Calculations on C4H7O2N (space group P21) with r2SCAN+rVV10 yield a ΔEf of -0.37 eV atom⁻¹.

Calculations on AcPaMo2O8 (space group I-4) with DFT-HSE06 yield a calculated smallest valence-to-conduction band separation at the same k-point of 2.04 eV.